Simulation summary

AlB2-type niobium diboride, +3.6% biaxial strain in the (10-10) plane / DFT (PBEsol) / average volume per atom 9.6 A^3/atom
monoclinic ScTaS$_4$ (P2/m), +1.6% biaxial strain in the (100) plane / DFT-LDA / average volume per atom 19.7 A^3/atom